First-principles data

In2NP (No. 26) (-1% uniaxial strain along [100]) was studied in PBEsol, where its calculated band gap equals 0.0 eV.

Within HSE06@PBE, SrAl2ZrO6 (R32) (at 8 GPa) is found to have a calculated band gap of 5.6 eV.